Simulation summary

Crystal, Symmetry, Theory, Remark, Result
CoCuAl, I4mm, DFT (LDA), -, D(E) averaged from about 0.2 eV below to about 0.2 eV above EF 0.491 states/eV per atom; mean magnitude of the group velocity on the Fermi surface 3.859 10⁵ m/s
intermetallic FeRuCo16, "C2/m, #12", MACE-MPA-0 (machine-learned potential), -, bulk elastic modulus 189 GPa
Zn2AlNS2, "Cmc2_1, #36", SevenNet-0+D3(BJ) (machine-learned potential), -, ΔEf -0.90 eV atom⁻¹
Pb4ZnSe4Te, "P3m1, #156", GFN1-xTB (tight binding), without LO-TO splitting, top zone-centre optical mode 210 1/cm